## Fe8CuBa7As16O44 (Pm), element: Cu
r2SCAN+U results
principal EFG component Vzz at Cu: -5.48 10²¹ V/m²
ηQ(Cu): 0.31
quadrupolar coupling constant CQ of copper-63: 29.14 MHz
nuclear quadrupole resonance (NQR) frequency of copper-63: 14.8 MHz